Computed values

Calculations on the initial uptake of bis(ethylcyclopentadienyl)ruthenium after the inhibitor 1-hexyne (100 Pa; a layer with a one-molecule gap in each cell wherever it stays) on bare Ru(0001) versus amorphous Si3N4 with 4.3 NH2 and 4.3 NH per nm² (precursor at 10 Pa) with transition-state theory on r2SCAN+rVV10 (no better than guessing on published processes) (remark: this method missed its lab check on sticking probabilities; first steps on ideal surfaces, not a film's selectivity; one patch of a glass that a learned potential made; the slab has a lower form; this approach missed its lab check on selectivity; uptake on Ru(0001) is rough; uptake on Si3N4 is rough) yield a log10 uptake rate on Ru(0001) minus log10 uptake rate on Si$_{3}$N$_{4}$ at 150 °C of -2.0, a log10 uptake rate on Ru(0001) minus log10 uptake rate on Si$_{3}$N$_{4}$ at 250 °C of -1.7 and a log10 uptake rate on Ru(0001) minus log10 uptake rate on Si$_{3}$N$_{4}$ at 350 °C of -1.4.